First-principles data

[r²SCAN+U] triclinic BaVF6 [P-1]: formation energy per atom = -3.56 eV per atom
[G0W0@HSE06] Mn3O4 [I41/amd]: G0W0/HSE06 lowest spin-allowed direct bandgap = 3.39 eV, CBM exchange splitting (G0W0, HSE06 starting point) = 0.00 eV, HSE06+G0W0 band gap = 3.36 eV, exchange splitting of the valence band maximum from G0W0 on top of HSE06 = 0.00 eV
[DFT-r2SCAN] orthorhombic Mn24Fe5 [Fmm2]: formation energy per atom = 0.12 eV per atom
[DFT-HSE06] tetragonal Cd2MnTe3 [I-4m2]: calculated minimum direct band gap = 2.09 eV
[DFT-r2SCAN] orthorhombic Au3PSe4 [Pmn2_1] (remark: the crystal is unstable): energy release (−ΔE) on reactive uptake of O2 = 7.18 eV per molecule
[r²SCAN+DMFT at 600 K with a fixed double counting, paramagnetic] tetragonal YMn4Al8 [I4/mmm]: band gap of the paramagnetic state from DMFT = 0.0 eV, largest single-axis instantaneous local moment from dynamical mean-field theory = 2.21 μB
[DFT-r2SCAN] WC-type NbN [P-6m2]: mass density = 8.17 g/cm^3, energy relative to competing phases = 6 meV/atom, energy of cohesion = 6.94 eV per atom, density of states at the Fermi level = 0.08 per eV per atom [measured: NbN (NaCl type, Fm-3m): cohesive energy = 7.49 eV per atom; NbN (hexagonal): density = 8.43 g/cm³]
[r²SCAN+U] orthorhombic CaV2O4 [Fddd]: formation energy per atom = -2.73 eV per atom
[DFT-r2SCAN] orthorhombic YAlSi [Cmcm]: modulus of rigidity (G) = 69 GPa, Young's modulus E = 166 GPa
[DFT-r2SCAN] tetragonal HfVSi(110) surface [P4/nmm]: workfunction = 3.97 eV
[DFT-r2SCAN] monoclinic Li3BiO4(10-1) surface [P2/c]: surface energy σ = 0.75 J/m^2
[DFT-r2SCAN] Rb2Ba2O3 [C2/m]: magnetic moment = 0.00 μ_B/atom
[r²SCAN+rVV10] monoclinic CoC5H5O4NS·3H2O(100) surface [P2_1]: IP = 5.16 eV
[DFT-r2SCAN] tetragonal Cs2V4O9 [I-42d]: atomic volume = 16.6 Å^3/atom
[derived from diffusion Monte Carlo on cohesion (with LDA's fixed nodes) and from the RPA on formation and cohesion (on r²SCAN's orbitals)] orthorhombic MgBe2Te3 [Cmc2_1]: RPA underbinding in the cohesive energy = 0.17 eV per atom
[DFT-r2SCAN] Ca2MgO3 [P-3m1]: formation energy per atom = -3.06 eV per atom
[r²SCAN+rVV10] tetragonal AgHg2AlTe4 [I-42m]: modulus of rigidity (G) = 15 GPa, Young's modulus E = 40 GPa
[DFT-r2SCAN] Mg2Ir12Si7 [P-6]: magnetic moment = 0.00 μ_B/atom
[DFT-r2SCAN] orthorhombic MoCrAl2B2 [Amm2]: modulus of rigidity (G) = 152 GPa, Young's modulus E = 369 GPa
[r²SCAN+U] orthorhombic La3VO6 [Cmc2_1]: stabilization energy of the best altermagnetic state over the best non-altermagnetic state = -0.9 meV per magnetic atom
[DFT-r2SCAN] antiperovskite Co3InN: modulus of rigidity (G) = 106 GPa, Young's modulus E = 272 GPa
[r²SCAN with independent particles and G0W0's gap] Rb2LiSbCl6 [Fm-3m], gap: G0W0, wavelength: 589, thickness: 500: polarization-dependent absorption edge shift = 0.00 eV, linear absorption coefficient at a wavelength of 589 nm = 0.00 per μm, photovoltaic efficiency limit for an absorber thickness of 500 nm = 0.0 %, IPA optical dielectric constant = 3.15, Vd = 30.3
[DFT-r2SCAN] tetragonal CoO2 [I4/m]: magnetic moment = 0.00 μ_B/atom
[DFT-r2SCAN] hexagonal BaPdH3 [P6_3/mmc]: relative mass loss Δm/m0 for the first H2 release step = 0.68 %
[DFT-HSE06] monoclinic CrTi2O5 [C2/c]: calculated band-gap energy = 1.57 eV
[DFT-r2SCAN] tetragonal Ti2NbPd [P4/mmm]: atomic volume = 16.4 Å^3/atom
[AFQMC on cohesion (with the RPA's size correction)] Cs2SnI6 [Fm-3m]: E_coh (AFQMC) = 2.593 eV per atom, fraction of the cohesive energy due to electron correlation = 45 %
[r²SCAN+rVV10] SrIn2I8 [C2/m]: mass density = 4.46 g/cm^3, energy relative to competing phases = 33 meV/atom, energy of cohesion = 2.66 eV per atom
[r²SCAN+rVV10] rhombohedral HgInAsSe [R3m], element: As: electric field gradient Vzz at the As site = 2.31 10²¹ V/m², As quadrupolar asymmetry parameter ηQ = 0.00, ⁷⁵As quadrupole coupling constant = 17.4 MHz, As-75 NQR line position = 8.70 MHz
[DFT-r2SCAN] cubic Cr2Re [Fd-3m]: atomic volume = 12.4 Å^3/atom
[DFT-r2SCAN] perovskite TmVO3: bulk modulus K = 206 GPa
[DFT-r2SCAN] tetragonal AgZn2GaSe4(101) surface [I-42m]: surface energy σ = 0.45 J/m^2